Simulation summary

| Crystal | System | Theory | Remark | Onset energy of the oxygen K-edge NEXAFS spectrum at the 0.25 Mb level [eV] | Center of mass of the O K-edge XAS spectrum between 528 and 548 eV [eV] | O K-edge XAS peak position (1st of 3 peaks) [eV] | O K-edge absorption peak energy (2nd of 3 peaks) [eV] | Position of the 3rd of 3 oxygen K-edge X-ray absorption peaks [eV] |
|---|---|---|---|---|---|---|---|---|
| a-InGaZnO4 cooled at a rate of 270 × 10¹² K/s | O atom (neighbours Ga at 1.89 Å (which has 4 O), Ga at 1.97 Å (4 O), In at 2.16 Å (4 O); 2.27 Å from the defect) at an O vacancy (charge +2; the missing O was bonded to 2 In and 1 Ga; nearest metals Ga at 2.1 Å, In at 2.4 Å, In at 2.8 Å, Ga at 3.5 Å and In at 3.8 Å), broadening = 1 eV, energy calibrated to expt. ZnO peak | LAK with a full core hole on r²SCAN geometries | such values missed their lab check; a learned potential made the glass; includes a lasting rearrangement of the glass | 531.83 | 538.60 | 534.4 | 540.6 | 544.0 |